First-principles data

gas-phase dissociative ionization e⁻ + Si(NH2)(NMe2)2 → Si(NH2)(NMe2) + NMe2⁺ + 2 e⁻ by B2GP-PLYP-D3(BJ)//ωB97X-D3(BJ) (remark: not checked against measurements; a ground state's spin is unsure; the ion is taken intact, though it has a lower isomer) → thermochemical threshold energy at 0 K 10.68 eV
polar Pca2₁ phase of ZrO2 with 3.12 cat.% Ba and compensating vacancies on 1.56% of O sites, +2% biaxially strained (111) film, disorder represented by a single Zr31BaO63 SQS, concerted polarization flip via Pbcm as the oxygens pass between cations from one side of their plane to the other by DFT-LDA (remark: not checked against measurements) → switching barrier 142.0 meV per formula unit, energy of the reversed state relative to the start, with the dopants left in place 2.5 meV per formula unit, spontaneous polarization (half the charge switched along c) 67.1 μC/cm²
substitutional Al on the Hf site in freestanding 1T-HfS2 monolayer by r2SCAN+rVV10 (remark: the carrier is lower when delocalised; such values missed their lab check) → transition level above valence band (+2/+1) -0.68 eV, transition level below conduction band (+2/+1) 2.31 eV, transition level relative to the vacuum level (+2/+1) -7.39 eV
ordered Hf0.5Zr0.5O2 (space group Pc, #7), (V_O–V_O) defect complex, polar orthorhombic phase, Hf and Zr in alternate (001) planes, charge +1, spin 1/2, on the O site with 1 Hf and 2 Zr at a mean 2.11 Å and the O site with 2 Hf and 2 Zr at a mean 2.19 Å, about C1 symmetry, nucleus: O with 2 Hf at 2.06 to 2.11 Å and 1 Zr at 2.11 Å, 3.29 Å from the atom with the most spin by hybrid DFT (HSE06) → net p spin on the atom (in its PAW sphere) 0.016 electrons